Formula, Case, Method, Remark, Electronic energy ΔE of the prereaction complex referenced to the free reactants [kJ mol⁻¹], Electronic energy of the first intermediate relative to the separated reactants (with the bond broken and a new group on the center) [kJ/mol], "INT2 electronic energy relative to infinitely separated reactants (bond broken, new substituent on the central atom) [kJ mol⁻¹]", "Relative electronic energy of TS3 (H transfer, separated reactants set to zero) [kJ mol⁻¹]", Electronic energy of the product complex relative to the isolated reactants [kJ mol⁻¹]
"breaking of the silicon–germanium bond of SiH₂(GeH₃)-GeH₃, a cluster mimicking SiGe, by the F⁻ anion with the NH₄⁺ cation in water", "3 further explicit waters, etchant at 1 mol/L, its parts already together, direct path with no adduct", ωB97M-V/SMD//B3LYP-D4, this method missed its lab check, -27.3, 13.9, 12.7, 36.1, -69.9